Computed values

1. CaPdAl6 (P4/mmm): r²SCAN lattice constant a 4.246 Å, lattice constant c 8.556 Å, ρ 3.319 g cm⁻³, nearest-neighbor distance averaged over all atoms 2.639 Å
2. BaMoS4 (I41/a), +2.4% biaxial strain in the (001) plane: HSE lattice constant a 6.611 Å, lattice constant c 16.07 Å, ρ 3.420 g cm⁻³, nearest-neighbor distance averaged over all atoms 2.365 Å, minimum first-shell coordination distance d$_{min}$ of S 2.177 Å, distance from S to its farthest first-shell neighbor 2.177 Å